Calculated properties

SrPbCl4 (11-20) surface (space group #166), slab thickness = 7.5 Å
functional: r2SCAN+rVV10+SOC
remark: doubtful: it includes the strain energy of another functional's geometry
E_surf: 0.38 J/m2

wurtzite GaN (space group P63mc), (10-10) surface, 13.8 Å film
functional: r2SCAN meta-GGA
remark: doubtful: it includes the strain energy of another functional's geometry
E_surf: 2.03 J/m2

bcc Fe (space group Im-3m), (110) surface, 4.0 Å film
functional: PW91
E_surf: 2.44 J/m2
lab value: Fe (Im-3m): mean surface energy 2.1 J/m² (generally measured just below the melting point)

AgInSn (space group Cm), (010) surface, 6.4 Å film
functional: PET-OMat-S (machine-learned potential)
E_surf: 0.42 J/m2

IrCoSi2 (010) surface (space group #26), slab thickness = 12.4 Å
functional: DFT (PBE)
E_surf: 2.68 J/m2

SrSnP (110) surface (space group #129), slab thickness = 9.2 Å
functional: r2SCAN meta-GGA
E_surf: 0.42 J/m2

Cu2MnSn (001) surface (space group #63), slab thickness = 4.3 Å
functional: WC
remark: doubtful: it includes the strain energy of another functional's geometry
E_surf: 1.33 J/m2

HfTiCSi (100) surface (space group #31), slab thickness = 6.1 Å
functional: r2SCAN meta-GGA
remark: doubtful: it includes the strain energy of another functional's geometry
E_surf: 2.25 J/m2